Calculated properties

Si₃H₈ adsorbed on the Si-terminated TaSi₂(101̄2) surface was studied in detailed balance with unit sticking on r2SCAN+rVV10//rev-vdW-DF2 (remark: the same calculation in rev-vdW-DF2 missed its lab check on binding energies; some starts fell apart, so it may be short-lived), where its log₁₀ of the desorption rate coefficient in s⁻¹ at 200 °C equals 5.5, its log₁₀ of the desorption rate coefficient in s⁻¹ at 300 °C equals 7.7 and its log₁₀ of the desorption rate coefficient in s⁻¹ at 400 °C equals 9.2.
Within detailed balance with unit sticking on r2SCAN+rVV10//rev-vdW-DF2, NHNH on Mo(110) (remark: the same calculation in rev-vdW-DF2 missed its lab check on binding energies) is found to have a log₁₀ of the desorption rate coefficient in s⁻¹ at 200 °C of -24.5, a log₁₀ of the desorption rate coefficient in s⁻¹ at 300 °C of -17.2 and a log₁₀ of the desorption rate coefficient in s⁻¹ at 400 °C of -12.2.